TaI$_2$Cl$_2$ [Immm, #71] was studied in r²SCAN+rVV10 with independent particles and HSE06's gap, where absorption reaches 1 per μm (remark: 0.61 eV above the gap), where its photon energy at which absorption reaches 1 per μm equals 2.61 eV.
K$_2$NiP$_2$ [Cmcm, #63] was studied in r²SCAN with independent particles and r²SCAN's gap, where absorption reaches 1 per μm (remark: by direct transitions alone, 0.33 eV above the indirect gap), where its photon energy at which absorption reaches 1 per μm equals 1.06 eV.
BaHgS2 [Cmc21] was studied in r²SCAN with independent particles and vdW-DF-cx's gap, where absorption reaches 1 per μm, where its photon energy at which absorption reaches 1 per μm equals 1.20 eV.
Within r²SCAN with independent particles and r²SCAN's gap, where absorption reaches 1 per μm, LaCdAsO [P4/nmm, #129] is found to have a photon energy at which absorption reaches 1 per μm of 1.66 eV.
indium sulfide bromide [Pmmn, #59] was studied in r²SCAN+rVV10 with independent particles and HSE06's gap, where absorption reaches 1 per μm, where its photon energy at which absorption reaches 1 per μm equals 3.21 eV.
schiavinatoite (NbBO$_4$) was studied in r²SCAN with independent particles and HSE06's gap, where absorption reaches 1 per μm (remark: by direct transitions alone, 0.21 eV above the indirect gap), where its photon energy at which absorption reaches 1 per μm equals 4.45 eV.
Within r²SCAN+rVV10 with independent particles and HSE06's gap, where absorption reaches 1 per μm, β-tetraphosphorus pentasulfide is found to have a photon energy at which absorption reaches 1 per μm of 3.19 eV.
Tl2SrCl4 [I4/mmm] (gap: HSE06, wavelength: 589, thickness: 500) was studied in r²SCAN+rVV10 with independent particles and HSE06's gap, where absorption reaches 1 per μm (remark: by direct transitions alone, 0.45 eV above the indirect gap), where its photon energy at which absorption reaches 1 per μm equals 4.60 eV.
cadmium germanium phosphide chalcopyrite was studied in r²SCAN with independent particles and r²SCAN's gap, where absorption reaches 1 per μm, where its photon energy at which absorption reaches 1 per μm equals 1.43 eV.
RbSn2F5 [Cm] was studied in an independent-particle absorption spectrum (r²SCAN+rVV10, shifted to HSE06's gap) (remark: by direct transitions alone, 0.52 eV above the indirect gap), where its photon energy at which absorption reaches 1 per μm equals 3.35 eV.
Li11Ta3O9F4 [Cm] was studied in r²SCAN+rVV10 with independent particles and HSE06's gap, where absorption reaches 1 per μm (remark: 0.42 eV above the gap), where its photon energy at which absorption reaches 1 per μm equals 3.30 eV.
Within r²SCAN+rVV10 with independent particles and HSE06's gap, where absorption reaches 1 per μm, BC2N [Amm2] (remark: by direct transitions alone, 0.27 eV above the indirect gap) is found to have a photon energy at which absorption reaches 1 per μm of 1.82 eV.
Within an independent-particle absorption spectrum (r²SCAN, shifted to HSE06's gap), KBeAs [P6$_3$/mmc, #194] (remark: by direct transitions alone, 0.77 eV above the indirect gap) is found to have a photon energy at which absorption reaches 1 per μm of 2.49 eV.
rhombohedral perovskite cesium germanium triiodide was studied in r²SCAN+rVV10 with independent particles and r²SCAN+rVV10's gap, where absorption reaches 1 per μm, where its photon energy at which absorption reaches 1 per μm equals 1.00 eV.
WO3 [P6mm] was studied in an independent-particle absorption spectrum (r²SCAN+D4, shifted to HSE06's gap) (remark: by direct transitions alone, 0.68 eV above the indirect gap), where its photon energy at which absorption reaches 1 per μm equals 4.41 eV.
Within r²SCAN with independent particles and HSE06's gap, where absorption reaches 1 per μm, GaAlSiO$_4$ [Pna2$_1$, #33] (remark: by direct transitions alone, 0.26 eV above the indirect gap) is found to have a photon energy at which absorption reaches 1 per μm of 4.05 eV.
Within r²SCAN+rVV10 with independent particles and HSE06's gap, where absorption reaches 1 per μm, Sr2AgPBr2 [R-3m] (remark: by direct transitions alone, 0.05 eV above the indirect gap) is found to have a photon energy at which absorption reaches 1 per μm of 1.41 eV.
Within r²SCAN with independent particles and HSE06's gap, where absorption reaches 1 per μm, Ba$_2$MgMoN$_4$ [I$\bar{4}$, #82] (remark: by direct transitions alone, 0.12 eV above the indirect gap) is found to have a photon energy at which absorption reaches 1 per μm of 2.98 eV.
K$_3$Cu$_3$As$_2$ [R$\bar{3}$m, #166] was studied in an independent-particle absorption spectrum (r²SCAN, shifted to HSE06's gap), where its photon energy at which absorption reaches 1 per μm equals 2.06 eV, its electronic permittivity by independent particles equals 6.97, its spread of the onset of absorption between polarisations equals 0.71 eV and its computed height of the onset of absorption above the band gap equals 0.01 eV.
InGaAl2Sb4 [R3m] was studied in r²SCAN+rVV10 with independent particles and r²SCAN+rVV10's gap, where absorption reaches 1 per μm, where its photon energy at which absorption reaches 1 per μm equals 1.08 eV.
Within r²SCAN with independent particles and HSE06's gap, where absorption reaches 1 per μm, Zn2GeS4 [I-4] is found to have a photon energy at which absorption reaches 1 per μm of 3.16 eV.
Within r²SCAN+rVV10 with independent particles and r²SCAN+rVV10's gap, where absorption reaches 1 per μm, Cd$_2$SeI$_2$ [R$\bar{3}$m, #166] (remark: by direct transitions alone, 0.39 eV above the indirect gap) is found to have a photon energy at which absorption reaches 1 per μm of 1.82 eV.
dipotassium oxide [P4$_2$/mnm, #136] was studied in r²SCAN with independent particles and HSE06's gap, where absorption reaches 1 per μm (remark: by direct transitions alone, 0.21 eV above the indirect gap), where its photon energy at which absorption reaches 1 per μm equals 2.05 eV.
LiIn3P2S2 [P-4m2] was studied in r²SCAN+rVV10 with independent particles and r²SCAN+rVV10's gap, where absorption reaches 1 per μm, where its photon energy at which absorption reaches 1 per μm equals 1.55 eV.
K$_2$TeCl$_4$ [I4/mmm, #139] was studied in an independent-particle absorption spectrum (r²SCAN, shifted to HSE06's gap) (remark: by direct transitions alone, 0.28 eV above the indirect gap), where its photon energy at which absorption reaches 1 per μm equals 3.27 eV.
Within r²SCAN+rVV10 with independent particles and r²SCAN+rVV10's gap, where absorption reaches 1 per μm, ordered In$_{0.5}$Al$_{0.5}$As [R3m, #160] is found to have a photon energy at which absorption reaches 1 per μm of 1.25 eV.
Within r²SCAN with independent particles and HSE06's gap, where absorption reaches 1 per μm, rocksalt-derived Mg$_2$NbN$_3$ [C2/m, #12] (remark: by direct transitions alone, 1.00 eV above the indirect gap) is found to have a photon energy at which absorption reaches 1 per μm of 2.78 eV.
Within r²SCAN with independent particles and HSE06's gap, where absorption reaches 1 per μm, CdSnSCl2 [Cmcm] (gap: HSE06, wavelength: 589, thickness: 500) (remark: by direct transitions alone, 0.15 eV above the indirect gap) is found to have a photon energy at which absorption reaches 1 per μm of 3.57 eV.
Within r²SCAN+rVV10 with independent particles and HSE06's gap, where absorption reaches 1 per μm, Sr$_3$SnCl$_8$ [I4/mmm, #139] (remark: by direct transitions alone, 0.40 eV above the indirect gap) is found to have a photon energy at which absorption reaches 1 per μm of 5.06 eV.
Within r²SCAN+rVV10 with independent particles and HSE06's gap, where absorption reaches 1 per μm, Ca$_3$SnTe$_4$ [I4/mmm, #139] is found to have a photon energy at which absorption reaches 1 per μm of 1.17 eV.
AgLaOTe [P4/nmm, #129] (gap: HSE06, wavelength: 589, thickness: 500) was studied in PBE with independent particles and HSE06's gap, where absorption reaches 1 per μm, where its photon energy at which absorption reaches 1 per μm equals 2.41 eV.
Li$_3$S$_2$ [P2$_1$/c, #14] (gap: HSE06, wavelength: 330, thickness: 500) was studied in r²SCAN with independent particles and HSE06's gap, where absorption reaches 1 per μm (remark: by direct transitions alone, 0.67 eV above the indirect gap), where its photon energy at which absorption reaches 1 per μm equals 3.47 eV.